Calculated properties

At the r2SCAN + SOC level, Mn2CoIr (I-4m2) shows an orbital contribution to the Ir magnetic moment with spins oriented along the c axis of 0.063 Bohr magnetons and an iridium orbital moment m_orb for S ∥ a of 0.113 Bohr magnetons.
At the HSE06 hybrid DFT level, an O dopant on a P site (O(P)) in alpha-FeP4 (P21/c) (Wyckoff position 4e at (0.35, 0.11, 0.15)) shows a trap level E_t − E_v (+/0) of 1.13 eV, a trap depth E_c − E_t (+/0) of 0.91 eV, a trap level E_t − E_v (0/-) of 1.44 eV and a trap depth E_c − E_t (0/-) of 0.60 eV.
At the r2SCAN meta-GGA level, Sc3AuCN (P-3m1) shows a magnetic moment per atom of 0.00 μB per atom.
According to r2SCAN meta-GGA, TiAuZn6 (P4/mmm) has a magnitude of the Au quadrupole coupling constant of 63.8 MHz and a maximum gold nuclear quadrupole resonance (NQR) frequency of 31.9 MHz.
At the r2SCAN meta-GGA level, 197Au Mössbauer spectroscopy of La4AuGeO (Cmcm) shows an Au quadrupole splitting of 3.87 mm/s, an electric field gradient V_zz at Au of 36.5 ×10²¹ V/m² and a quadrupole asymmetry parameter for gold of 0.01.
At the r2SCAN meta-GGA level, Zr4PtGa (P4/mcc) shows a maximum ρλ over the transport axes of 26.3 ×10⁻¹⁶ Ω m².
At the r2SCAN meta-GGA level, 193Ir Mössbauer spectroscopy of Cs2Ac2IrO7 (R-3c) shows an Ir quadrupole splitting of 0.91 mm/s, an electric field gradient V_zz at Ir of 5.92 ×10²¹ V/m² and a quadrupole asymmetry parameter for iridium of 0.02.
At the r2SCAN with HSE06 band edges level, a F dopant on an O site (F(O)) in LuBi3O6 (R-3) (at (0.02, 0.17, 0.87), Wyckoff 18f, defect E_form minimized over allowed chemical potentials) shows a formation energy (E_F = E_g/2) of -0.24 eV.
According to r2SCAN meta-GGA, Zr3Ni4Bi2Sb2 (I-42m) has a h⁺ polaron eff. mass of 1.2 m_e.
At the r2SCAN with HSE06 band edges level, a Sb dopant on a Sn site (Sb(Sn)) in langasite-type La3Ga5SnO14 (under the most favorable growth conditions for the defect) (remark: By its imaginary polar vibration the perfect crystal would distort at 0 K, and these numbers are for the undistorted form) shows a formation energy (E_F = E_g/2) of -0.97 eV.
At the r2SCAN meta-GGA level, YIr4Si2 (P42/mnm) shows an electric field gradient V_zz at Ir of -14.7 ×10²¹ V/m², a quadrupole asymmetry parameter for iridium of 0.40, a magnitude of the Ir quadrupole coupling constant of 291 MHz and a maximum iridium nuclear quadrupole resonance (NQR) frequency of 149 MHz.
According to r2SCAN+rVV10, 197Au Mössbauer spectroscopy of La5AuSe8 (I-4) has an Au quadrupole splitting of 1.77 mm/s, an electric field gradient V_zz at Au of 16.7 ×10²¹ V/m² and a quadrupole asymmetry parameter for gold of 0.00.
According to HSE06 hybrid DFT, SrPdAsO6 (P312) has a calculated VBM–CBM gap of 0.15 eV.
At the r2SCAN meta-GGA level, SrIrV2O8 (P-3m1) shows an AFM ordering temperature (T_N) of 104 K, a speed of the fastest magnons of 6.6 km s⁻¹ and a minimum spin-wave velocity of 1.7 km s⁻¹.
According to r2SCAN meta-GGA, NiPd3 (Pmm2) has a Ni 3d projected DOS at the Fermi level (states/eV per Ni atom) of 1.24 and a Pd 4d projected DOS at the Fermi level (states/eV per Pd atom) of 0.91.
According to r2SCAN meta-GGA, the copper 2p core state in CuMoO4-III (reference: copper, in space group 225) (remark: Divalent Cu's line probably comes out about 2 eV too low, so even the shift's sign may be wrong) has a binding energy E_B (E_VBM = 0) of 930.74 eV, a binding energy shift ΔE_B of -1.96 eV and a core-hole screening contribution to the binding energy shift of -1.27 eV.
According to r2SCAN + SOC, Sc3FeAl3Sn2 (P-62m) has an orbital contribution to the Fe magnetic moment with spins oriented along the c axis of 0.049 Bohr magnetons and a μ_orb of Fe (spins ∥ b) of 0.038 Bohr magnetons.
At the HSE06 + SOC level, the interface of In0.4375Al0.5625As0.0625P0.9375 with In0.0625Al0.875Ga0.0625As grown on GaAs(001) shows a barrier height for electrons going from the first layer to the second layer of 0.004 eV.
According to HSE06 hybrid DFT, LiPtTeO6 (P-31c) has a largest sphere-integrated Pt moment magnitude of 0.32 Bohr magnetons and a largest sphere-integrated O moment magnitude of 0.26 Bohr magnetons.
At the r2SCAN + SOC level, Cs2KMnCl6 (I4/mmm) shows a manganese orbital moment m_orb for S ∥ a of 0.005 Bohr magnetons.
At the r2SCAN meta-GGA level, MgPtCuAu (Pmmm) shows an electric field gradient V_zz at Au of 21.9 ×10²¹ V/m² and a quadrupole asymmetry parameter for gold of 0.45.
According to r2SCAN + SOC, La2Co3Ni (R-3m) has a magnetocrystalline anisotropy constant of 0.73 MJ/m³ and a magnetic anisotropy ΔE of 0.15 meV per magnetic atom.
According to r2SCAN with HSE06 band edges, the Zn self-interstitial (Zn(i)) in ordered Mg0.25Zn0.75O (Pmn21) (under the most favorable growth conditions for the defect) (remark: further charges may be stable) has an E_form at the VBM (q = +1) of 0.73 eV.
According to r2SCAN meta-GGA, Tl3PO4 (P63) (at a temperature of 300 K) has a κ_lat of 0.78 W/m·K, a lattice thermal conductivity κ_pure of isotopically pure material of 0.78 W/m·K, a lattice thermal conductivity at a grain size of 100 nm of 0.65 W/m·K, a thermal diffusivity α (lattice only) of 0.48 mm²/s and a C_v-weighted anharmonic phonon linewidth as % of frequency of 4.4.